Task: estimate the r2SCAN result for Mg_Ti in corundum-type dititanium trioxide in R-3c (substituted fraction x = 1/16) (remark: doubtful).
Answer: substitution energy -0.14 eV

Task: estimate the vdW-DF3-opt1 result for the (110) surface of La2RhSn4 in Amm2 (8.1 Å film).
Answer: work function φ 3.72 eV

Task: estimate the r2SCAN result for a (11-20)-oriented surface of Mg₄PtSi₂ in R-3m (film thickness 6.6 Å).
Answer: surface energy γ 0.99 J/m2

Task: estimate the HSE06 result for a (010)-oriented surface of ordered GaP₀.₂As₀.₄Sb₀.₄ in Cm (film thickness 8.2 Å).
Answer: surface energy γ 0.58 J/m2

Task: estimate the PBEsol result for a neutral Al-on-Ni antisite in ScNi2Al3 in P63/mmc (48-atom cell).
Answer: D(E) averaged from about 0.4 eV below to about 0.4 eV above E_F 0.435 states/eV per atom

Task: estimate the MS1 result for a (110)-oriented surface of ZnSiSb₂ in I-42d (film thickness 6.4 Å).
Answer: CBM depth below vacuum 4.83 eV

Q: What does r2SCAN give for a (110)-oriented surface of HfZrAuAg in P4mm (film thickness 9.8 Å)?
A: The work function φ is 4.27 eV.

Q: What does LDA give for a (10-10)-oriented surface of MgYNi₂Si₂ in P-3m1 (film thickness 17.4 Å)?
A: The D(E) averaged from about 0.2 eV below to about 0.2 eV above E_F is 0.590 states/eV per atom.

Q: What does HSE06 give for As_Pb in Yb₂Au₂Pb in P4/mbm (substituted fraction x = 1/6)?
A: The D(E) averaged from about 0.4 eV below to about 0.4 eV above E_F is 0.359 states/eV per atom.

Task: estimate the PBEsol result for TaNb6In in Pm-3.
Answer: D(E) averaged from about 0.4 eV below to about 0.4 eV above E_F 0.953 states/eV per atom

Q: What does PBEsol+DMFT give for a (001)-oriented surface of Hf₂CoN₂ in I4/mmm (film thickness 5.8 Å)?
A: The calculated E_g is 0.00 eV.

Task: estimate the DD-r²SCANH result for Sb_Ga× in Pb₃Ga₃Ge₂SbO₁₄ in P321 (calculated in a cell of 46 atoms).
Answer: calculated largest energy gap near the Fermi level 4.678 eV and calculated gap between the highest occupied and lowest unoccupied levels 4.678 eV

Q: What does PET-OMAD-S+D3(BJ) (machine-learned potential) give for a (010)-oriented surface of Al₃BNP₃ in Cm (film thickness 5.2 Å)?
A: The surface energy γ is 1.17 J/m2.

Q: What does r2SCAN give for V_P× (site 1 of 3) in Ga₅AlN₃P₃ in Cm (36-atom simulation cell, with respect to the elemental phases)?
A: The E_f is 2.81 eV.

Q: What does HISS+SOC give for the (010) surface of La2NiAgZn in P21/m (6.7 Å film)?
A: The calculated E_g is 0.00 eV.

Task: estimate the MS-PBEl result for S_O (site 2 of 4) in Ba₃ZrTa₂O₉ in P4/mmm (substituted fraction x = 1/18).
Answer: substitution energy 3.61 eV

Task: estimate the HSE06 result for a film, in (11-20) orientation, of IrCo₂Ni (~8 Å thick, outermost Co replaced by Ru).
Answer: D(E) averaged from about 0.2 eV below to about 0.2 eV above E_F 0.222 states/eV per atom, spin polarisation in the vicinity of the Fermi level 6.09 % and maximum atom-resolved spin moment 2.247 μB

Task: estimate the r2SCAN result for Ba₈Te₂SeSI₄ in Immm.
Answer: mass density 5.070 g/cm3, average nearest-neighbor distance 3.362 Å, a 9.685 Å, lattice constant b 9.717 Å, unit cell dimension c 13.73 Å and mean bond length at the S site for 6-fold coordination 3.281 Å

Task: estimate the PBEsol result for a (110)-oriented surface of ScNiCu in I4mm (film thickness 11.3 Å).
Answer: D(E) averaged from about 0.2 eV below to about 0.2 eV above E_F 0.700 states/eV per atom

Q: What does r2SCAN give for Rh4InAl3 in P4/mmm?
A: The a is 4.265 Å, the unit cell dimension c is 6.201 Å, the mass density is 8.940 g/cm3, the average nearest-neighbor distance is 2.615 Å and the mean bond length at the In site for 8-fold coordination is 2.683 Å.

Task: estimate the HSE06 result for a (110)-oriented surface of NaCaP in F-43m (film thickness 9.5 Å).
Answer: average nearest-neighbor distance 2.850 Å, slab thickness d between the centres of the outermost atoms 7.497 Å and minimum nearest-neighbour distance 2.796 Å

Q: What does SevenNet-0 (machine-learned potential) give for ordered Zr₀.₂₅Ti₀.₇₅AuIn₂ in I4/mmm?
A: The S-wave velocity of the polycrystalline material is 1.139 km/s and the Debye temperature Θ_D from the average sound velocity is 141.4 K.

Task: estimate the HSE06 result for Re_Sb (next to 6 Se) in Sb₂Se₂Te in R3m (doped with 25% rhenium).
Answer: calculated gap between the highest occupied and lowest unoccupied levels 0.000 eV

Q: What does vdW-DF2 give for V_S× (site 1 of 8) in a sheet of ordered Hf₀.₂₅Zr₀.₅Ti₀.₂₅S₂ (36-atom simulation cell, with respect to the elemental phases) (remark: doubtful: it includes the strain energy of another functional's geometry)?
A: The E_f is 2.76 eV.

Q: What does PET-MAD-S 1.6 (machine-learned potential) give for the (110) surface of IrRhZnSi in F-43m (4.2 Å film)?
A: The surface energy γ is 1.65 J/m2.

Q: What does AK13 give for Si_N (next to 2 Ga and 2 In) in ordered In₀.₂Ga₀.₈N in Imm2 (substituted fraction x = 1/15)?
A: The net spin magnetisation per cell is 0.990 μB and the maximum atom-resolved spin moment is 0.242 μB.

Task: estimate the HSE03 result for TiMo3Se8 in P-6m2.
Answer: D(E) averaged from about 0.4 eV below to about 0.4 eV above E_F 0.105 states/eV per atom

Task: estimate the rev-vdW-DF2 result for a two-dimensional crystal of Sn₃PtS₈ in P2/m (2 monolayers).
Answer: cleavage energy 0.31 J/m2

Q: What does r2SCAN give for a neutral Nb-on-Ta antisite (site 2 of 3) in Ta5Nb7 in Cmmm (24-atom cell)?
A: The mean outward relaxation of the nearest neighbours around the defect is -0.007 Å and the largest displacement magnitude among host-lattice atoms is 0.018 Å.

Q: What does AM05 give for the (100) surface of Au3Ag8 in C2/m (13.1 Å film)?
A: The work function φ is 4.12 eV.

Q: What does r2SCAN give for a (010)-oriented surface of BaCaCdAs₂ in Cmc2₁ (film thickness 8.8 Å)?
A: The surface energy γ is 0.70 J/m2.

Task: estimate the HSE06 result for ordered Ta₀.₅Nb₀.₅W in P4mm.
Answer: calculated E_g 0.00 eV